Computed values

Q: What does HSE06 (partly with r2SCAN force constants) + T-matrix and Boltzmann transport give for a Cd-on-Si substitution in 3C-SiC (defect charge -2, carrier-phonon scattering not included) (remark: the same calculation in r2SCAN missed its lab check on dopants that give free carriers; the defect's scattering is probably a little low; may not be converged in the phonon mesh; from a small supercell, whose images affect the defect strongly)?
A: The κL at 300 K with 1 × 10¹⁷ defects/cm³ is 535 W/(m K), the phonon heat conductivity for 1 × 10¹⁸ defects per cubic centimetre at 300 K is 503 W/(m K), the lattice thermal conductivity (LTC) with 1 × 10^19 defects/cm^3 at T = 300 K is 402 W/(m K) and the κph (T = 300 K, N_def = 1 × 10²⁰ cm⁻³) is 209 W/(m K).

Q: What does HSE06 (partly with r2SCAN force constants) + T-matrix and Boltzmann transport give for a Na-on-Si substitution in beta-Si3N4 (defect charge -3, conc. 1E20 cm-3, w/o free-carrier scattering, directional avg.) (remark: the same calculation in r2SCAN missed its lab check on dopants that give free carriers; this method makes the pure crystal's conductivity far too high)?
A: The lattice thermal conductivity at 300 K with defect scattering from the mass difference only is 201 W/(m K).

Q: What does HSE06 (partly with r2SCAN force constants) + T-matrix and Boltzmann transport give for a Zn-on-Be substitution in wurtzite BeO (P63mc, No. 186) (direction-averaged value for charge-neutral defects) (remark: the same calculation in r2SCAN missed its lab check)?
A: The κL at 300 K with 1 × 10¹⁷ defects/cm³ is 382 W/(m K), the phonon heat conductivity for 1 × 10¹⁸ defects per cubic centimetre at 300 K is 375 W/(m K), the lattice thermal conductivity (LTC) with 1 × 10^19 defects/cm^3 at T = 300 K is 330 W/(m K), the κph (T = 300 K, N_def = 1 × 10²⁰ cm⁻³) is 181 W/(m K) and the lattice thermal conductivity κL (300 K, 1e21 defects/cm³) is 49.7 W/(m K).

Task: estimate the HSE06 (partly with r2SCAN force constants) + T-matrix and Boltzmann transport result for the O vacancy in alpha-Al2O3 (R-3c, No. 167) (direction-averaged value for charge-neutral defects) (remark: the same calculation in r2SCAN missed its lab check; a lower structure may have been missed; this charge state may not be the stable one).
Answer: κL at 300 K with 1 × 10¹⁷ defects/cm³ 37.3 W/(m K), phonon heat conductivity for 1 × 10¹⁸ defects per cubic centimetre at 300 K 37.3 W/(m K), lattice thermal conductivity (LTC) with 1 × 10^19 defects/cm^3 at T = 300 K 36.9 W/(m K), κph (T = 300 K, N_def = 1 × 10²⁰ cm⁻³) 33.6 W/(m K) and lattice thermal conductivity κL (300 K, 1e21 defects/cm³) 22.4 W/(m K)

Q: What does PBEsol (partly with r2SCAN force constants) + T-matrix and Boltzmann transport give for H at an interstitial site in zincblende InAs (defect charge +1, carrier-phonon scattering not included) (remark: the same calculation in r2SCAN missed its lab check on dopants that give free carriers; the defect's scattering is probably a little low; the host's gap nearly or wholly closes in this functional; rough, as an atom is too loosely held to be harmonic)?
A: The κL at 300 K with 1 × 10¹⁷ defects/cm³ is 20.7 W/(m K), the phonon heat conductivity for 1 × 10¹⁸ defects per cubic centimetre at 300 K is 20.2 W/(m K), the lattice thermal conductivity (LTC) with 1 × 10^19 defects/cm^3 at T = 300 K is 17.1 W/(m K), the κph (T = 300 K, N_def = 1 × 10²⁰ cm⁻³) is 10.3 W/(m K) and the lattice thermal conductivity κL (300 K, 1e21 defects/cm³) is 4.47 W/(m K).

Task: estimate the r2SCAN + T-matrix and Boltzmann transport result for N at an interstitial site in diamond cubic Si (1 × 10²⁰ cm⁻³ neutral defects, each with 1 unpaired spin) (remark: this method missed its lab check; leaves out scattering by the defect's spin or reorientation).
Answer: lattice thermal conductivity κL at 300 K for a boundary mean free path of 20 nm 13.4 W/(m K), lattice thermal conductivity κL at 300 K for a boundary mean free path of 100 nm 26.6 W/(m K) and lattice thermal conductivity κL at 300 K for a boundary mean free path of 1000 nm 47.4 W/(m K)

Q: What does PBEsol (partly with r2SCAN force constants) + T-matrix and Boltzmann transport give for interstitial Mg in zinc-blende GaP (F-43m) (charge +2, no free-carrier scattering) (remark: the same calculation in r2SCAN missed its lab check on dopants that give free carriers; the defect's scattering is probably a little low)?
A: The κL at 300 K with 1 × 10¹⁷ defects/cm³ is 96.8 W/(m K), the phonon heat conductivity for 1 × 10¹⁸ defects per cubic centimetre at 300 K is 95.7 W/(m K), the lattice thermal conductivity (LTC) with 1 × 10^19 defects/cm^3 at T = 300 K is 86.5 W/(m K), the κph (T = 300 K, N_def = 1 × 10²⁰ cm⁻³) is 53.8 W/(m K) and the lattice thermal conductivity κL (300 K, 1e21 defects/cm³) is 24.3 W/(m K).

Q: What does r2SCAN + T-matrix and Boltzmann transport give for P on Ge's site in rutile GeO2 (P42/mnm) (charge +1, no free-carrier scattering, 1e20 defects/cm³, averaged over directions) (remark: this method missed its lab check on dopants that give free carriers; the defect's scattering is probably a little low)?
A: The LTC at 300 K with the defect modelled solely by changes in interatomic force constants is 47.7 W/(m K).

Q: What does HSE06 (partly with r2SCAN force constants) + T-matrix and Boltzmann transport give for a Ge-on-Mg substitution in MgO (Fm-3m, No. 225) (1E20 defects/cc, defect charge +2, free-carrier scattering off) (remark: the same calculation in r2SCAN missed its lab check on dopants that give free carriers; the defect's scattering is probably a little low)?
A: The lattice thermal conductivity κL at 300 K for a boundary mean free path of 20 nm is 16.7 W/(m K), the lattice thermal conductivity κL at 300 K for a boundary mean free path of 100 nm is 25.8 W/(m K) and the lattice thermal conductivity κL at 300 K for a boundary mean free path of 1000 nm is 34.7 W/(m K).

Task: estimate the PBEsol (partly with r2SCAN force constants) + T-matrix and Boltzmann transport result for substitutional Er in cubic diamond (C) (1E20 defects/cc, defect charge -1, free-carrier scattering off) (remark: the same calculation in r2SCAN missed its lab check on dopants that give free carriers; from a small supercell, whose images affect the defect strongly).
Answer: lattice thermal conductivity κL at 300 K for a boundary mean free path of 20 nm 60.2 W/(m K), lattice thermal conductivity κL at 300 K for a boundary mean free path of 100 nm 151 W/(m K) and lattice thermal conductivity κL at 300 K for a boundary mean free path of 1000 nm 270 W/(m K)

Q: What does HSE06 (partly with r2SCAN force constants) + T-matrix and Boltzmann transport give for a H-on-Sb substitution in zincblende GaSb (F-43m, No. 216) (defect charge -2, off-center H resembling an interstitial next to a vacancy, scattering by free carriers excluded, 1e20 defects per cm³) (remark: the same calculation in r2SCAN missed its lab check on dopants that give free carriers; the defect's scattering is probably a little low; from a small supercell, whose images affect the defect strongly; rough, as an atom is too loosely held to be harmonic)?
A: The lattice thermal conductivity κL at 300 K for a boundary mean free path of 20 nm is 2.71 W/(m K), the lattice thermal conductivity κL at 300 K for a boundary mean free path of 100 nm is 4.09 W/(m K) and the lattice thermal conductivity κL at 300 K for a boundary mean free path of 1000 nm is 5.86 W/(m K).

Q: What does PBEsol (partly with r2SCAN force constants) + T-matrix and Boltzmann transport give for interstitial H in wurtzite InN (P63mc) (charge +1, no free-carrier scattering, averaged over directions) (remark: the same calculation in r2SCAN missed its lab check on dopants that give free carriers; the defect's scattering is probably a little low; from a small supercell, whose images affect the defect strongly; the host's gap nearly or wholly closes in this functional; rough, as an atom is too loosely held to be harmonic)?
A: The κL at 300 K with 1 × 10¹⁷ defects/cm³ is 112 W/(m K), the phonon heat conductivity for 1 × 10¹⁸ defects per cubic centimetre at 300 K is 111 W/(m K), the lattice thermal conductivity (LTC) with 1 × 10^19 defects/cm^3 at T = 300 K is 99.8 W/(m K), the κph (T = 300 K, N_def = 1 × 10²⁰ cm⁻³) is 60.0 W/(m K) and the lattice thermal conductivity κL (300 K, 1e21 defects/cm³) is 22.5 W/(m K).

Q: What does r2SCAN + T-matrix and Boltzmann transport give for a Co-on-B substitution in c-BN (net charge: -1, unpaired electrons: 3, free-carrier scattering omitted) (remark: this method missed its lab check on dopants that give free carriers; the defect's scattering is probably a little low; leaves out scattering by the defect's spin or reorientation)?
A: The κL at 300 K with 1 × 10¹⁷ defects/cm³ is 811 W/(m K), the phonon heat conductivity for 1 × 10¹⁸ defects per cubic centimetre at 300 K is 784 W/(m K), the lattice thermal conductivity (LTC) with 1 × 10^19 defects/cm^3 at T = 300 K is 654 W/(m K), the κph (T = 300 K, N_def = 1 × 10²⁰ cm⁻³) is 347 W/(m K) and the lattice thermal conductivity κL (300 K, 1e21 defects/cm³) is 112 W/(m K).

Q: What does PBEsol (partly with r2SCAN force constants) + T-matrix and Boltzmann transport give for Sb on P's site in zinc-blende InP (F-43m) (neutral, 1e20 defects/cm³) (remark: the same calculation in r2SCAN missed its lab check)?
A: The lattice thermal conductivity at 300 K with defect scattering from the mass difference only is 28.1 W/(m K) and the LTC at 300 K with the defect modelled solely by changes in interatomic force constants is 35.1 W/(m K).

Q: What does r2SCAN + T-matrix and Boltzmann transport give for H on As's site in cubic BAs (F-43m) (charge -1, 1 unpaired electron, H relaxed off the site, no free-carrier scattering) (remark: this method missed its lab check on dopants that give free carriers; leaves out scattering by the defect's spin or reorientation; rough, as it's largely extrapolated to long waves)?
A: The lattice thermal conductivity κL (300 K, 1e21 defects/cm³) is 34.6 W/(m K).

Q: What does r2SCAN + T-matrix and Boltzmann transport give for K on Ga's site in wurtzite GaN (P63mc) (charge -2, no free-carrier scattering, 1e20 defects/cm³, averaged over directions) (remark: this method missed its lab check on dopants that give free carriers)?
A: The lattice thermal conductivity at 300 K with defect scattering from the mass difference only is 190 W/(m K).